crystal, system, functional, remark, "final-state energy, EFS, with the bare neutral dangling bond and NH3 in the gas phase as the energy zero [eV]"
SiO2/Si(110) interface, "Si dangling bond (backed by three Si, a centre of the Pb family) near the interface, 0.9 Å into the Si from interface 1, total charge 0, reaction: Si• + NH3 → Si-NH2 + H", LC-ωPBE, "one path at one site in one model; the released atom ends up bonded, not free; an end point may not be fully relaxed; not checked against measurements", 0.54
SiO2 on fully strained Si0.75Ge0.25(001) (a∥ = a_Si), "Si dangling bond (backed by two Si and one Ge, a centre of the Pb family) near the interface, 0.9 Å into the Si0.75Ge0.25 from interface 1, total charge 0, reaction: Si• + NH3 → Si-NH2 + H", HISS, "one path at one site in one model; the bonds that change differ from those named; the released atom ends up bonded, not free; may include a change elsewhere in the stack; the products have a lower arrangement; not checked against measurements", 0.15
"unsaturated As bond with As, Ga and In back-bonds, one each, near the interface of Al2O3 on As-terminated In0.5Ga0.5As(001)", "1.4 Å into the In0.5Ga0.5As from interface 2, the lower As-terminated (001) face of In0.5Ga0.5As against Al2O3, total charge 0, reaction: As• + NH3 → As-NH2 + H", HSE06, "one path at one site in one model; the bonds that change differ from those named; the released atom ends up bonded, not free; the products have a lower arrangement; not checked against measurements", -0.28
"unsaturated Si bond on an Si atom bonded to one Ge, one O and one Si near the interface of HfO2/SiO2 on Si0.75Ge0.25(001) with the in-plane lattice constant of Si", "0.6 Å into the Si0.75Ge0.25 from interface 1, the upper (001) face of Si0.75Ge0.25 against SiO2, total charge 0, reaction: Si• + NH3 → Si-NH2 + H", HSE06, "one path at one site in one model; the bonds that change differ from those named; the released atom ends up bonded, not free; the products have a lower arrangement; not checked against measurements", 0.36
trivalent silicon defect bonded to three Si atoms near the interface of HfO2/SiO2 on Si(001), "0.6 Å into the Si from interface 4, the lower (001) face of Si against SiO2, total charge 0, reaction: Si• + NH3 → Si-NH2 + H", LC-ωPBE, "one path at one site in one model; the bonds that change differ from those named; the released atom ends up bonded, not free; the products have a lower arrangement; not checked against measurements", 1.16